α-cristobalite SiO<sub>2</sub>(101) terminated by 4.9 non-geminal single silanol groups per nm², reaction O-SiH2I* + H2O → O-SiH2(OH)* + HI (co-reactant's ligand exchange; following O-H* + SiH2I2 → O-SiH2I* + HI; the grafted Si is bonded to one O of the surface), A = 1.63 nm² per surface cell / transition-state theory on HSE06-D3(BJ)//r²SCAN+rVV10 (remark: r2SCAN+rVV10 missed its lab check on barriers) / log10 of the rate of crossing the barrier in s⁻¹ (from the gas at 1 Torr, per free site, 100 °C) 1.5 / log10 of the rate of crossing the barrier in s⁻¹ (from the gas at 1 Torr, per free site, 200 °C) 1.4 / log10 of the rate of crossing the barrier in s⁻¹ (from the gas at 1 Torr, per free site, 300 °C) 1.3 / log10 of the rate of crossing the barrier in s⁻¹ (from the gas at 1 Torr, per free site, 400 °C) 1.2 / log10 of the rate constant of crossing the barrier in s⁻¹ (from the adsorbed state, 100 °C) 3.8 / log10 of the rate constant of crossing the barrier in s⁻¹ (from the adsorbed state, 200 °C) 5.5
hydrogen-passivated Ge(100)-2×1 surface with one hydrogen atom on each dimer atom, etch step (*Ge)2(*GeH)Ge• + C2F6(g) → (*Ge)2(*GeH)GeF + CF3(CF2)(g) (the dangling bond taking F from C2F6), simulation cell of 1.28 nm² / transition-state theory on rev-vdW-DF2//r²SCAN+rVV10 (remark: r2SCAN+rVV10 missed its lab check on barriers; semilocal DFT tends to lower or remove radicals' barriers) / log10 of the rate of crossing the barrier in s⁻¹ (from the gas at 1 Torr, per free site, 25 °C) -12.8 / log10 of the rate of crossing the barrier in s⁻¹ (from the gas at 1 Torr, per free site, 250 °C) -6.2 / log10 of the rate of crossing the barrier in s⁻¹ (from the gas at 1 Torr, per free site, 600 °C) -2.4 / log10 of the rate constant of crossing the barrier in s⁻¹ (from the adsorbed state, 25 °C) -4.8 / log10 of the rate constant of crossing the barrier in s⁻¹ (from the adsorbed state, 250 °C) 3.0